DFT results

(0001) surface of ruthenium with every fcc hollow occupied by one hydrogen atom, C atom (in C8H21HfO4; bonded to 3 H and C; C-C 1.51 Å) of reacted Hf(OEt)4 (turned into C8H21HfO4 (with H from the slab, on Ru)), coverage 0.63 × 10¹⁴ cm⁻²
functional: r²SCAN on r²SCAN+rVV10 geometries
remark: other products may be lower; the hole is probably overscreened in this small cell
q_Bader(C) with the core hole (hole charge included): -1.11 e
Bader electrons gained by the adsorbate upon core-hole creation (overestimates the charge transfer): 0.29

freestanding (111) film of cubic-phase CeO₂ (fluorite, space group Fm-3m) with a thickness of 5 cation layers, uncapped, biaxial strain: +2%
functional: r²SCAN+rVV10
remark: not checked against measurements; the k-mesh can miss a band edge
χ (bulk CBM, two-surface average): 4.39 eV

beta-silicon nitride (space group P6₃/m), C at the N position next to interstitial H (C_N–Hᵢ), 3-coordinate N site, mean N–Si bond length 1.74 Å, spin-only moments 1 μB (charge -1) and 0 μB (charge -2), charge -2 in a higher-lying local minimum
functional: DD-r²SCAN
remark: one charge is never the lowest (negative U); the pair isn't bound at some charges; such barriers missed their lab check, and real ones can be far lower
classical barrier for electron capture at charge state -1 (configuration-coordinate diagram): 0.12 eV
Eb (Marcus), electron capture, q = -1: 0.12 eV

α-Al2O3 (space group R-3c), Y on Al's site next to a vacancy of Al, in its lowest form at each charge
functional: r2SCAN
remark: not checked against measurements
V_rel (q = -1, EF = VBM): 15.9 Å^3
relaxation volume in charge state -1 with the Fermi level at the conduction band minimum: 8.0 Å^3
dE_f/dε_∥ ((001) biaxial strain, tension positive, charge state -1, EF = E_VBM): -361 meV/%
rate of change of the formation energy with uniaxial-stress tensile strain along [100], q = -1, Fermi energy at the valence band edge, lowest value over orientations: -212 meV/%
strain coefficient of the formation energy (tension positive) for uniaxial loading along [100] with free lateral relaxation, most positive over orientations, charge -1, Fermi level at EV: -38 meV/%

aqueous cleavage of the Ga-O bond of Ga(OH)2(H2O)-OIn(OH)2(H2O) (a cluster model of an oxide of In, Ga, Zn or Sn, such as IGZO or ITO) by H2O2 (keeping its O-O bond), 3 additional explicit water molecules, 1 M etchant, pathway in which the metal first binds the incoming group
functional: ωB97M-V/C-PCM//B3LYP-D4
remark: this method missed its lab check; includes the metal's uptake of water; the metal may hold too few waters; forms with a further bridge, which can be much lower, were left out
reactant-complex free energy at 25 °C, referenced to the free reactants: -66.7 kJ mol⁻¹
ΔG at 25 °C from the separated reactants to the first transition state (Ga–O bond formation with hydrogen transfer): -47.5 kJ mol⁻¹
ΔG of the intermediate vs. separated reactants (bond intact, new ligand other than H2O on the metal, 25 °C): -60.0 kJ mol⁻¹
Gibbs energy at 25 °C of the second transition state, where the gallium–oxygen bond breaks, referenced to infinitely separated reactants: -17.9 kJ mol⁻¹
Gibbs free energy change from the separated reactants to the product complex at 25 °C: -40.3 kJ mol⁻¹

CH3CH2CHCH2 adsorbed on Ir(100)
functional: rev-vdW-DF2
minimum adsorbate–surface C–Ir distance: 2.14 Å
longest C–C bond in the adsorbed species: 1.52 Å

ZrSiO4 (space group I41/amd), Y on Zr's site next to interstitial H, charge 0, C1 symmetry, local vibrational mode: the highest of 4, mainly a stretch of O-H
functional: r2SCAN
remark: the structure may be metastable in r2SCAN; rough, as the stretch pulls hard on its neighbours
H→D isotope shift of the defect's harmonic vibrational frequency: -875.7 cm⁻¹
ratio of harmonic wavenumbers before and after replacing the H atom in the defect with deuterium: 1.373
¹⁶O → ¹⁸O isotope shift of the harmonic frequency for an O atom 0.99 Å from the defect H atom: -10.5 cm⁻¹

amorphous In-Zn oxide (In:Zn = 2:1), O atom (neighbours Zn at 2.06 Å (which has 4 O), In at 2.17 Å (5 O), In at 2.18 Å (6 O), In at 2.18 Å (5 O); 3.25 Å from the defect) at an O vacancy (charge 0; the missing O was bonded to 3 In and 1 Zn; nearest metals In at 1.6 Å, Zn at 1.8 Å, In at 2.0 Å, In at 2.9 Å and In at 3.7 Å)
functional: r²SCAN with a full core hole
remark: such values missed their lab check; a learned potential made the glass; includes a lasting rearrangement of the glass
O K-edge absorption onset shift relative to the same atom without the defect: -0.28 eV
O K-edge XAS spectral centroid relative to that of the same atom in the absence of the defect: -0.12 eV

clean (110) surface of Ta, reaction SiCl4 → SiCl3* + Cl* (dissociative adsorption), surface cell area 1.23 nm²
functional: RPBE//r²SCAN+rVV10
remark: r2SCAN+rVV10 missed its lab check on barriers
transition-state energy relative to the adsorbed state: 0.03 eV
energy of the transition state above the separated reactants: 0.67 eV
overall energy barrier (largest rise from any state to a later one): 0.67 eV

pre-reaction complex of the gas-phase ligand exchange WBr₅ + SiH(CH₃)₃ → WHBr₄ + SiBr(CH₃)₃, doublet state
functional: ωB97X-D3(BJ)
r_Si–Br (bond formed during the reaction): 3.64 Å
MBO(Si–Br) for the bond formed during the reaction: 0.00

amorphous multicomponent oxide with In, Ga and Zn cations in a mole ratio of 3:2:1, O atom (bonded to 2 In and 1 Ga at 1.87 to 2.12 Å), quenched, defect-free, sample ID 7
functional: HSE06 on r²SCAN geometries
remark: such values missed their lab check; a learned potential made the glass
¹⁷O C_Q: 5.47 MHz

diamond cubic Si (space group Fd-3m), Bi on Si's site next to a vacancy of Si, charge -1, spin 1, about C3v symmetry, nucleus: Si with 3 Si at 2.34 Å and 1 Bi at 2.71 Å, 4.51 Å from the atom with the most spin, mean of 3 alike
functional: HSE06
N↑ − N↓ in the atom's Voronoi cell: 0.051 electrons
PAW-sphere s spin population of the atom: 0.004 electrons
site-projected net spin of p character (PAW sphere): 0.021 electrons

monoclinic ZrO2 (space group P21/c), interstitial N, net spin 0 μB at charge +3 and 1 μB at charge +2
functional: HISS
remark: such barriers missed their lab check, and real ones can be far lower
classical barrier for electron capture at charge state +3 (configuration-coordinate diagram): 1.79 eV
Eb (Marcus), electron capture, q = +3: 1.67 eV

H₂O₂-mediated Sc-N cleavage of cluster Sc(OH)₂(H₂O)-NHSc(OH)₂(H₂O) (modelling ScN) in aqueous solution, O-O bond kept, 3 additional explicit water molecules, 1 M etchant, pathway in which the metal first binds the incoming group
functional: PBE0-D3(BJ)/SMD//B3LYP-D4
remark: this method missed its lab check; the change with temperature is unreliable; the metal has fewer neighbors than in many solids, so may react far more easily than its film; the metal may hold too few waters; ωB97M-V's barriers on metals are below measured ones; forms with a further bridge, which can be much lower, were left out
decadic logarithm of the Eyring–Polanyi rate per bond in s⁻¹ at 80 °C with etchant at 1 mol dm⁻³: 5.5

HfN (space group Fm-3m), interstitial C, most stable site, C takes a site of N and pushes that atom out, C next to 6 Hf and 1 N, host N displaced off the lattice sites, C taken from CH4 with release of H2
functional: r2SCAN
remark: not checked against measurements
heat of solution without zero-point correction: 5.33 eV
solution energy E_sol including zero-point energy: 4.79 eV

a single Na adatom on bare InAs(110)
functional: transition-state theory on PBEsol with r²SCAN+rVV10's prefactor
remark: the same calculation in r2SCAN+rVV10 missed its lab check on barriers; the prefactor is assumed, and may be tenfold off
jump rate per path along the easiest diffusion direction at 25 °C: 8.9e+09 s⁻¹
jump rate per path along the easiest diffusion direction at 100 °C: 2.9e+10 s⁻¹
jump rate per path along the easiest diffusion direction at 250 °C: 1.1e+11 s⁻¹

sinoite (disilicon dinitride oxide), F at the O position next to F at the O position (FO–FO), lowest-energy configuration for each charge state
functional: DD-r²SCAN
remark: not checked against measurements
relaxation volume in charge state 0: -4.8 Å^3
rate of change of formation energy with (001) in-plane biaxial tensile strain at charge 0: 168 meV/%
strain coefficient of the formation energy for uniaxial stress along [100], tension positive, charge state q = 0: 148 meV/%

single oxygen vacancy with an added NH unit near the amorphous HfO₂/amorphous In₂O₃ heterointerface, z = 2.4 Å into amorphous In₂O₃, with z = 0 at interface 1
functional: HSE06
remark: one site in one model; a metastable level; the glass itself may hold the carrier; the passivant doesn't stay bonded at the defect; the defect moves or rebonds away from this site; includes a wider rearrangement of the stack; this method missed its lab check
defect level (+5/+4) above EV of a-In₂O₃: 1.65 eV

luzonite Ga₀.₇₅Al₀.₂₅As, Pd at the Ga position (PdGa), ordered phase of the alloy
functional: HSE06
most positive thermodynamically stable charge state: 1 e
lowest value of q among the stable charge states: -2 e

yttrium-doped HfO₂ in the polar Pca2_1 phase, Y on 6.25% of cation sites with compensating V_O on 1.56% of O sites, (111) film, -1% biaxial strain, one Hf₃₀Y₂O₆₃ SQS, lowest-barrier unconstrained switching path found, 32 f.u.
functional: PBEsol
remark: not checked against measurements
switching barrier Eb: 33.1 meV per formula unit

SiO₂(101) surface (α-cristobalite) bearing 4.9 OH/nm² as single silanols, reaction O-Ni(C5H5)* + N2H4 → O-Ni(NHNH2)* + CpH (co-reactant's ligand exchange; following O-H* + NiCp2 → O-Ni(C5H5)* + CpH; the grafted Ni is bonded to one O of the surface), surface cell area 1.63 nm²
functional: r²SCAN+rVV10
product-state bond length of the newly formed Ni–N bond: 1.78 Å

initially unpassivated 4H-SiC(112̄0) with 14.9 nm⁻² adsorbed S, reaction S(g) → S(surface), surface unit cell of 1.07 nm²
functional: rev-vdW-DF2//r²SCAN+rVV10
remark: r2SCAN+rVV10 missed its lab check on metals; a rebuilt layer, which a real surface needn't reach
mean reaction energy between zero coverage and this coverage: -3.85 eV

AlMo₃ (space group Pm3̄n), Au at the Al position (AuAl)
functional: r2SCAN
remark: not checked against measurements
defect formation energy of dissolved Au, chemical potentials fixed by bulk Au and bulk Al: 1.74 eV

ruthenium aluminide (space group Pm3̄m), Mn–Mn solute pair (both atoms on Al lattice sites), CsCl-type structure, 108-site supercell, pair separation 5.18 Å (ideal site separation 5.17 Å), 1 shared host neighbour, parallel moments
functional: r2SCAN
remark: not checked against measurements; the lone Mn would take another site where the host is poor in Ru
binding energy Eb (positive values indicate an attractive interaction): -0.005 eV